The (100) surface of Ti2RuCoSi2 [Pmn21] (7.6 Å film) was studied in r²SCAN+rVV10, where its density of states within about 0.2 eV of the Fermi level equals 0.765 states/eV per atom.
TaNi4Al5 [P4/mmm] was studied in r²SCAN+rVV10 (remark: doubtful: it includes the strain energy of another functional's geometry), where its formation energy equals -0.6 eV/atom.
Ge substituting for C (Ge(C)) in LaPt2B2C [I4/mmm] (1 out of 5) was studied in r²SCAN, where its substitution energy equals 2.5 eV.
Within MACE-MPA-0 (machine-learned potential), HfTi2Se [Cmcm] is found to have a bulk modulus of 149 GPa.
Within r²SCAN, Sc5As4Se [I4/m] is found to have a density of states within about 0.2 eV of the Fermi level of 0.215 states/eV per atom.
Co substituting for Fe (Co(Fe)) (site 4 of 4) in Fe4PtPd2Ni3 [P4mm] (doped with 12.5% cobalt) was studied in r²SCAN, where its density of states within about 0.4 eV of the Fermi level equals 0.767 states/eV per atom, its spin polarisation near the Fermi level equals -55.87 %, its net spin moment of the cell equals 29.29 μB and its largest spin moment on one atom equals 3.177 μB.
Within r²SCAN+D3(BJ)-ATM, P substituting for O (site 3 of 6) in VO3 [C2/m] (8.33% P) is found to have a net spin moment of the cell of 3 μB and a largest spin moment on one atom of 1.087 μB.
Within HSE06+D3(BJ), a sheet of BiTe2 [C2/m] (1 layer) is found to have an electron affinity of 4.1 eV.
Y5P4S [I4/m] was studied in SevenNet-0 (machine-learned potential), where its bulk modulus equals 89 GPa.
Within HISS, the (11-20) surface of V2CS [R-3m] (9.1 Å film) (remark: doubtful: this k-mesh is coarse for a metal) is found to have a work function of 4.3 eV.
Zr5C3Sn2 [P-1] was studied in HSE06, where its density of states within about 0.4 eV of the Fermi level equals 0.247 states/eV per atom.
Within r²SCAN+SOC, a neutral missing W atom (Va(W)) in NbVW [Imma] (36-atom supercell, referenced to the pure elements) (remark: doubtful: it includes the strain energy of another functional's geometry) is found to have a formation energy of 3.7 eV.
Within r²SCAN, a (10-10) slab of Sc2ZrAl6 [P6/mmm] (6.6 Å thick) is found to have a mean distance to the nearest neighbour of 2.728 Å, a distance between the film's outermost nuclei of 4.625 Å and a shortest distance between two atoms of 2.597 Å.
Within r²SCAN, Sb substituting for Se in Cu3NbSeTe3 [R3m] (1 in 4) is found to have a substitution energy of 2.0 eV.
Within r²SCAN, Cu substituting for Zn (Cu(Zn)) (6-fold site) in Ca3PtZn8 [R-3m] (1 out of 32) is found to have a density of states within about 0.4 eV of the Fermi level of 0.409 states/eV per atom.
An ultrathin sheet of CaMgSbI [R-3m] (number of layers: 1) was studied in HSE06+BSE, where its binding energy of the lowest direct exciton equals 0.463 eV.